DFT results

Formula, Space group, Case, Functional, Remark, Surface formation energy [J/m2]
orthorhombic Ta2Pd, Fmmm, "(010) face, 12.8-Å-thick slab", HSE, doubtful: it includes the strain energy of another functional's geometry, 2.49